First-principles data

formula	symmetry	functional	remark	net spin moment [μB/atom]
ScB$_{3}$S$_{6}$	P-6c2, No. 188	r2SCAN+rVV10	-	0.0
Ga$_{3}$SbAs$_{2}$	Cc, No. 9	r2SCAN+rVV10	-	0.0
Mo$_{5}$Si$_{2}$ (molybdenum silicide)	I-4m2, No. 119	r2SCAN	-	0.0
Ba$_{2}$Zn$_{3}$Se$_{5}$ (barium zinc selenide)	I-4m2, No. 119	r2SCAN	-	0.0
CuCoIn$_{2}$Se$_{5}$ (copper cobalt indium selenide)	P2$_{1}$/c, No. 14	r2SCAN+rVV10	the magnetic order is undecided	0.0
SnV$_{2}$O$_{6}$ (tin vanadium oxide)	P321, No. 150	r2SCAN	-	0.2
Ti$_{2}$AuZnSb$_{3}$ (titanium gold zinc antimonide)	Aem2, No. 39	r2SCAN+rVV10	-	0.0
Ga$_{3}$Se$_{4}$ (gallium selenide)	P2, No. 3	r2SCAN+rVV10	-	0.0
MgNb$_{2}$RuSe$_{6}$ (magnesium niobium ruthenium selenide)	P2/m, No. 10	r2SCAN+rVV10	the magnetic order is undecided	0.0
Nb2SeS2	P1	r2SCAN+rVV10	-	0.2
Au$_{2}$GeMoO$_{6}$	P-4, No. 81	r2SCAN	-	0.0
MgV$_{2}$B$_{6}$ (magnesium vanadium boride)	P6$_{3}$/mmc, No. 194	PBEsol	-	0.0
HfSi$_{3}$ (hafnium silicide)	Cmcm, No. 63	r2SCAN	-	0.0
AlHfF7	P-1	r2SCAN+rVV10	-	0.0
Mn$_{2}$VS$_{4}$ (manganese vanadium sulfide)	Cmmm, No. 65	r2SCAN+rVV10	-	0.0
WO$_{2}$ (tungsten oxide)	P4$_{2}$/mnm, No. 136	r2SCAN+U	-	0.7
Mg5B2	I4/mcm	r2SCAN	-	0.0
Cu$_{3}$WO$_{5}$ (copper tungsten oxide)	Pc, No. 7	r2SCAN+U	-	0.0
W$_{3}$Si$_{4}$ (tungsten silicide)	I4/mmm, No. 139	r2SCAN	-	0.0
Mn3Pd2Zn	C2/m	r2SCAN	-	0.0
ReN$_{2}$ (rhenium nitride)	P2$_{1}$/c, No. 14	PBEsol	-	0.0
intermetallic Pd$_{2}$Pt$_{2}$In	C2/c, No. 15	r2SCAN	-	0.0
Cr2MnGaC	P4/mmm	r2SCAN	-	0.0
Fe$_{3}$Ga$_{5}$O$_{12}$ (iron gallium oxide)	P-6m2, No. 187	r2SCAN	-	0.0